Computed values

Q: What does r²SCAN give for the (110) surface of ScZrRuIr in F-43m (6.8 Å film)?
A: The nearest-neighbor distance averaged over all atoms is 2.734 Å, the separation of the film's two opposite outermost atomic planes is 4.786 Å and the minimum atomic pair distance r_min is 2.677 Å.

Q: What does HSE06 give for orthorhombic CoNbP in Pnma (remark: doubtful: it includes the strain energy of another functional's geometry)?
A: The formation energy per atom is -0.81 eV per atom.

Q: What does r²SCAN give for a neutral Se vacancy (site 6 of 6) in a sheet of Hf3ZrS2Se6 (36-atom cell)?
A: The vertical height h between the lowest and highest atoms is 3.436 Å, the avg. 1NN radial relaxation around the defect (+ outward, − inward) is 0.381 Å and the maximum atomic displacement in the host lattice is 0.404 Å.

Q: What does r2SCAN+rVV10 give for neutral cadmium on the lead site (Cd_Pb) (site 3 of 4) in monoclinic Cd3Pb4S7 in Cm (42-atom simulation cell, with respect to the elemental phases) (remark: doubtful: it includes the strain energy of another functional's geometry)?
A: The E_form is 0.02 eV.

Task: estimate the PBEsol+DMFT result for a magnesium-for-cobalt substitution (Mg_Co) in cubic CoGeMn2 in F-43m (1-in-8 replacement).
Answer: largest local d moment surviving at long times in the paramagnet 3.378 μB and instantaneous d-shell moment (maximum over sites) 3.566 μB

Q: What does r2SCAN+D3(BJ) give for Cs2SbOF5 in I4mm?
A: The average electron effective mass is 0.77 mₑ.

Q: What does r²SCAN give for a tetragonal Al2CrMn(110) slab in P4mm (6.1-Å-thick slab)?
A: The theoretical Eg is 0.00 eV.

Q: What does PET-MAD-S 1.6 (machine-learned potential) give for Mg3Zr4 in I4/mmm (remark: without LO-TO splitting)?
A: The highest optical phonon frequency at Γ is 235 1/cm.

Q: What does r²SCAN give for a monoclinic As2BaO8V(100) slab in C2/m (8.2-Å-thick slab)?
A: The γ_surf is 0.79 J m⁻².

Q: What does HSE06 give for an orthorhombic AlGaInSb3(010) slab in Amm2 (8.7-Å-thick slab) (remark: doubtful: it includes the strain energy of another functional's geometry)?
A: The γ_surf is 0.40 J m⁻².

Q: What does CAM-B3LYP give for a rhodium-for-tantalum substitution (Rh_Ta) in orthorhombic LaO4Ta in Cmc21 (1-in-4 replacement) (remark: doubtful)?
A: The theoretical max. energy gap near EF is 5.221 eV and the theoretical gap between the highest occupied and lowest unoccupied levels is 5.221 eV.

Q: What does MS-B86bl give for a tetragonal BaCu2Sb2(100) slab in P4/nmm (9.3-Å-thick slab) (remark: doubtful: it includes the strain energy of another functional's geometry)?
A: The γ_surf is 0.59 J m⁻².

Q: What does LDA give for a rhombohedral CsLuTe2(11-20) slab in R-3m (8.8-Å-thick slab)?
A: The electron affinity is 2.72 eV.

Q: What does LDA give for a tetragonal SZr(100) slab in P4/nmm (5.4-Å-thick slab) (remark: doubtful: it includes the strain energy of another functional's geometry)?
A: The γ_surf is 1.69 J m⁻².

Task: estimate the MACE-MPA-0 (machine-learned potential) result for the (100) surface of HfSnSe2Te2 in C2/m (12.4 Å film).
Answer: γ_surf 0.01 J m⁻²

Q: What does r2SCAN-L give for a neutral tantalum vacancy (V_Ta) in tetragonal Ru3Ta4W in I4/mmm (32-atom simulation cell, with respect to the elemental phases) (remark: doubtful: it includes the strain energy of another functional's geometry)?
A: The E_form is 1.53 eV.

Q: What does HSE06+D3(BJ) give for rhombohedral O11Ta2W2 in R-3m?
A: The theoretical Eg (direct) is 4.295 eV.

Q: What does HSE06 give for a silicon-for-phosphorus substitution (Si_P) in cubic In3O8P2 in I-43d (1-in-8 replacement)?
A: The theoretical max. energy gap near EF is 3.725 eV, the theoretical gap between the highest occupied and lowest unoccupied levels is 0.000 eV, the total magnetization of the cell is 1 μB and the maximum atom-resolved spin moment is 0.074 μB.

Q: What does r²SCAN give for a tetragonal AlPtY2(110) slab in P4/mmm (5.0-Å-thick slab)?
A: The γ_surf is 1.22 J m⁻².

Q: What does HISS give for a tetragonal AlCuNiZn(110) slab in P4mm (4.1-Å-thick slab)?
A: The theoretical Eg is 0.00 eV.

Task: estimate the r²SCAN result for a tetragonal Ir2Mg2Sr(100) slab in I4/mmm (10.9-Å-thick slab).
Answer: γ_surf 1.31 J m⁻²

Q: What does LDA give for tetragonal Au4InZn3 in P4/mmm?
A: The density of states within about 0.4 eV of the Fermi energy is 0.246 states/eV per atom.

Task: estimate the r²SCAN result for an indium-for-mercury substitution (In_Hg) in tetragonal Cs2F5Hg in P4/mmm (1-in-4 replacement).
Answer: unit-cell edge length a 6.461 Å, unit cell dimension c 4.504 Å, mean distance between the dopant and its 6 nearest neighbours 2.078 Å and ΔV_atom/V_atom 0.649 %

Task: estimate the SG4 result for a neutral Sr vacancy in Sr2IrZn7 in P-4m2 (30-atom cell).
Answer: density of states within about 0.4 eV of the Fermi energy 0.503 states/eV per atom